HSE03 gives BaMgAu2 (R-3m) a N(E) within ~0.2 eV of EF of 0.449 states/eV per atom, an average band velocity magnitude at EF of 7.029 10⁵ m/s, a Hill shear modulus of 19.64 GPa, an aggregate Young's modulus Y (VRH) of 51.15 GPa, a second-order elastic constant C11 of 81.93 GPa and a second-order elastic constant C12 of 37.73 GPa.